{"compound": "Bi4MgO8", "space_group": "P-1, No. 2", "method": "r²SCAN shifted to the HSE06 gap", "refractive index at long wavelengths": 2.45, "electronic permittivity": 6.02, "refractive index at 589 nm": 2.95, "birefringence at long wavelengths": 0.162, "birefringence at 589 nm": 0.501, "onset of direct absorption at 1 per μm [eV]": 1.89}
{"compound": "Hf2(PO4)2(SO4)", "space_group": "Cc, No. 9", "method": "r²SCAN shifted to the HSE06 gap", "refractive index at long wavelengths": 1.62, "electronic permittivity": 2.61, "refractive index at 589 nm": 1.63, "birefringence at long wavelengths": 0.011, "birefringence at 589 nm": 0.012, "Abbe number": 57}
{"compound": "C7H7NO3", "space_group": "P-1", "method": "r²SCAN+rVV10 shifted to the HSE06 gap", "refractive index at long wavelengths": 1.77, "electronic permittivity": 3.12, "refractive index at 589 nm": 1.84, "birefringence at long wavelengths": 0.514, "birefringence at 589 nm": 0.638, "Abbe number": 12}
{"compound": "Cs2NaBiBr6", "space_group": "Fm-3m, No. 225", "method": "r²SCAN shifted to the HSE06 gap with spin–orbit coupling", "refractive index at long wavelengths": 1.95, "electronic permittivity": 3.80, "refractive index at 589 nm": 2.06, "Abbe number": 10, "onset of direct absorption at 1 per μm [eV]": 3.37, "calculated onset above band gap [eV]": 0.27}
{"compound": "Li4Dy3TmS8", "space_group": "R-3m, No. 166", "method": "r²SCAN shifted to the HSE06 gap", "refractive index at long wavelengths": 2.33, "electronic permittivity": 5.42, "refractive index at 589 nm": 2.45, "birefringence at long wavelengths": 0.097, "birefringence at 589 nm": 0.119, "Abbe number": 15}
{"compound": "Tl4Y3NpS8", "space_group": "R-3m, No. 166", "method": "r²SCAN+rVV10 shifted to the HSE06 gap", "refractive index at long wavelengths": 2.57, "electronic permittivity": 6.60, "refractive index at 589 nm": 2.82, "birefringence at long wavelengths": 0.007, "birefringence at 589 nm": 0.160, "onset of direct absorption at 1 per μm [eV]": 2.26}
{"compound": "Li4Tb3BiS8", "space_group": "R-3m, No. 166", "method": "r²SCAN shifted to the HSE06 gap", "refractive index at long wavelengths": 2.47, "electronic permittivity": 6.12, "refractive index at 589 nm": 2.62, "birefringence at long wavelengths": 0.112, "birefringence at 589 nm": 0.139, "Abbe number": 13}
{"compound": "Li2HgGeSe4", "space_group": "I-42m, No. 121", "method": "r²SCAN+rVV10 shifted to the HSE06 gap", "refractive index at long wavelengths": 2.54, "electronic permittivity": 6.45, "refractive index at 589 nm": 2.91, "birefringence at long wavelengths": 0.086, "birefringence at 589 nm": 0.125, "onset of direct absorption at 1 per μm [eV]": 1.98}
{"compound": "Th3PuN6", "space_group": "P-1", "method": "r²SCAN shifted to the HSE06 gap", "refractive index at long wavelengths": 2.77, "electronic permittivity": 7.69, "refractive index at 589 nm": 3.01, "birefringence at long wavelengths": 0.172, "birefringence at 589 nm": 0.492, "onset of direct absorption at 1 per μm [eV]": 1.99}
{"compound": "RhAsS4", "space_group": "C2/m, No. 12", "method": "r²SCAN+rVV10 shifted to the HSE06 gap", "refractive index at long wavelengths": 3.40, "electronic permittivity": 11.5, "refractive index at 589 nm": 4.01, "birefringence at long wavelengths": 0.498, "birefringence at 589 nm": 1.444, "onset of direct absorption at 1 per μm [eV]": 1.67}
{"compound": "RbAuZrTe3", "space_group": "P21/m, No. 11", "method": "r²SCAN+rVV10 shifted to the HSE06 gap", "refractive index at long wavelengths": 3.18, "electronic permittivity": 10.1, "refractive index at 589 nm": 3.56, "birefringence at long wavelengths": 0.558, "birefringence at 589 nm": 0.869, "onset of direct absorption at 1 per μm [eV]": 0.86}
{"compound": "AgAuBr2Cl2", "space_group": "C2/c, No. 15", "method": "r²SCAN+rVV10 shifted to the HSE06 gap", "refractive index at long wavelengths": 2.43, "electronic permittivity": 5.89, "refractive index at 589 nm": 3.11, "birefringence at long wavelengths": 0.331, "birefringence at 589 nm": 0.627, "onset of direct absorption at 1 per μm [eV]": 1.96}